Calculated properties

r2SCAN with HSE06 band edges gives F vacancy in CaIn2F8 (space group C2/m) (site 4i at 0.19 0 0.81) a (1+/0) defect level above the top of the valence band of 5.70 eV, a (1+/0) defect level below the bottom of the conduction band of 1.20 eV, a (0/1-) defect level above the top of the valence band of 5.81 eV and a (0/1-) defect level below the bottom of the conduction band of 1.09 eV.
r2SCAN+U gives a (101) slab of orthorhombic Ba2CrO4 (space group Pnma) (terminated by 2 O, with Ba beneath) a surface energy σ of 0.70 J m⁻².
CCSD(T) embedded in RPA+ gives carbon-vacancy-assisted migration of carbon-site oxygen in 4H-carborundum (q = 0) (remark: The region's orbitals weren't clearly set apart from the rest in both structures, so the two regions may not be alike; this method missed its lab check) a hopping barrier within the (0 0 1) plane of 3.23 eV.
r²SCAN predicts that a (103) slab of tetragonal Pr2BiO2 (space group I4/mmm) (O-terminated, with Pr2Bi beneath) has a shift of the outer O atoms toward the vacuum, relative to the slab midplane of -0.01 Å.